Simulation summary

- zinc-blende GaAs (F-43m, cubic): DFT (PBEsol) Poisson's ratio (Hill average) 0.243, Vickers hardness (empirical estimate) 6.502 GPa, longitudinal speed of sound in a polycrystal 4.892 km/s, transverse speed of sound in a polycrystal 2.851 km/s, elastic Debye temperature 332.7 K [measured: Poisson's ratio = 0.24, microindentation hardness = 7.21 GPa, longitudinal speed of sound = 5.24 km/s, transverse speed of sound = 3.35 km/s (single crystal, 300 K, piezoelectrically active shear mode), Debye temperature = 344 K (zincblende, 300 K)]
- Fe2CoPd (P4/mmm, tetragonal), -2.4% biaxial strain in the (001) plane: DFT (PBE) net moment 1.9 μB per atom
- Ga3AlO6 (Cm), +1.5% uniaxial strain along [001]: GFN1-xTB (tight binding) energy relative to the unstrained cell 1.324 meV/atom, uniaxial stress, positive in tension 2.553 GPa
- HfOs2 (P63/mmc), +0.75% uniaxial strain along [11-20]: DFT (PBE) density of states within about 0.4 eV of the Fermi level 0.902 states/eV per atom, energy relative to the unstrained cell 0.904 meV/atom, uniaxial stress, positive in tension 2.175 GPa
- Dy2FeNi2B6 (Cmmm, orthorhombic): DFT (PBE) volume 11 Å³ per atom
- ordered Ta0.25Nb0.75N (P-6m2, hexagonal): DFT (PBE) density of states within about 0.2 eV of the Fermi level 0.191 states/eV per atom
- Cu2AlSe2 (I4/mmm, tetragonal): DFT (PBEsol) lowest optical phonon at the zone centre (negative if imaginary) -75.18 cm⁻¹
- In2Ga2AsSb3 (R3m, rhombohedral): PBE+D3(BJ) bulk modulus 47 GPa
- RuCoAg2 (Fm-3m, cubic): SevenNet-l3i5 (machine-learned potential) lowest optical phonon at the zone centre (negative if imaginary) 55.16 cm⁻¹
- InGaSe3 (R-3, rhombohedral): DFT (PBEsol) (remark: doubtful) density of states within about 0.2 eV of the Fermi level 0.034 states/eV per atom
- GdYO2 (R3m, rhombohedral): MACE-MPA-0 (machine-learned potential) energy of formation -2.8 eV per atom
- Sr2TiSnO6 (P4/mmm, tetragonal), on the lattice of Ba2TiSnO6: DFT (PBE) elastic constant C33 228.9 GPa, elastic constant C44 83.74 GPa, Poisson's ratio (Hill average) 0.220, longitudinal speed of sound in a polycrystal 6.602 km/s, transverse speed of sound in a polycrystal 3.954 km/s, elastic Debye temperature 543.0 K
- Pd2CoNiO4 (P2/m, monoclinic): PET-OMat-S (machine-learned potential) bulk modulus 171 GPa
- SrCl2 (I41/amd, tetragonal): DFT (PBE) (remark: doubtful: it includes the strain energy of another functional's geometry) energy relative to the Pnnm structure 9.08 meV/atom
- SnC3O8 (C2, monoclinic): MACE-MPA-0 (machine-learned potential) volume 10 Å³ per atom
- TiTaCSi (R3m), at 4.5 GPa: DFT-LDA density of states within about 0.2 eV of the Fermi level 0.575 states/eV per atom, mean Fermi velocity 4.427 10⁵ m/s